Q: What does DFT (LDA) give for the neutral Pd vacancy (VPd) (site 2 of 3) in MoPd5 in Cmmm (supercell size: 36 atoms)?
A: The density of states within about 0.4 eV of the Fermi level is 0.963 states/eV per atom.